* triclinic Y₇H₂O₇F₅ (P1̄, #2): r2SCAN formation energy from the elements -3.72 eV per atom
* orthorhombic AgCu₃O₄(201) surface (Pmmm, #47): r2SCAN E_vac − EF 5.39 eV